GeBiSbTe4 (C2/m), -2.4% biaxial strain in (001), no Poisson relaxation
functional: DFT (PBEsol)
mean in-plane stress σ<sub>∥</sub> (positive = tensile): -3.417 GPa

HfWO<sub>5</sub> (Pm), (100) biaxial strain, ε = +3%
functional: DFT (PBEsol)
mean in-plane stress σ<sub>∥</sub> (positive = tensile): 5.854 GPa

CdSnO<sub>3</sub> (C2/m), (001) biaxial strain, ε = -3%
functional: r2SCAN meta-GGA
mean in-plane stress σ<sub>∥</sub> (positive = tensile): -4.976 GPa

Cs<sub>2</sub>AgSbI<sub>6</sub> (P4/mmm), under biaxial strain of +3.6% in the (100) plane, other dimensions fixed
functional: WC
mean in-plane stress σ<sub>∥</sub> (positive = tensile): 1.259 GPa